Simulation summary

compound	space group	method	result
CSb2Sc2Ti2	I4/mmm, no. 139	DFT (r2SCAN)	PDOS(EF) of scandium 3d orbitals per eV per atom of Sc 0.80; PDOS(EF) of titanium 3d orbitals per eV per atom of Ti 0.82; PDOS(EF) of carbon 2p orbitals per eV per atom of C 0.13; PDOS(EF) of antimony 5s orbitals per eV per atom of Sb 0.005; PDOS(EF) of antimony 5p orbitals per eV per atom of Sb 0.11
In2S6Ti3	P-1, no. 2	DFT (r2SCAN)	volume 22.8 Å3/atom
ordered Rb0.5K0.5ZnCl3	C2/c, no. 15	r2SCAN+rVV10	calculated band gap 5.04 eV
PuRb2Te4Y	P2/m, no. 10	r2SCAN+rVV10	electron effective mass at 17° from the normal to the bc plane 18 m_0; electron effective mass along b 23 m_0